First-principles data

We ran DFT-HSE06 on LiPdPaS3 (Cmcm) and found that its calculated energy gap is 1.6 eV.

When orthorhombic ScPd (Pnma, orthorhombic) is calculated with DFT-r2SCAN, the 400–700 nm absorption cross section per volume of a sphere in water in the small-particle limit is 21 μm²/μm³ and the 700–1350 nm absorption cross section per volume of a sphere in water in the small-particle limit is 6.3 μm²/μm³.

When orthorhombic PmYbS₃ (Cmcm, orthorhombic) is calculated with DFT-HSE06 (remark: 4f levels left out), the calculated energy gap is 1.6 eV.

When rhombohedral Sr₂Pd₆BAs (R3̄m, rhombohedral) is calculated with DFT-r2SCAN, the unscreened plasma energy of the conduction electrons is 2.99 eV, the minimum unscreened ħω_p over polarizations is 2.64 eV, the energy of the lowest plasmon mode is 10.67 eV, the α_s (opaque sample) is 46 %, the T_vis of a 10 nm film is 34 % and the width of the photon-energy range with hyperbolic dispersion is 0.00 eV.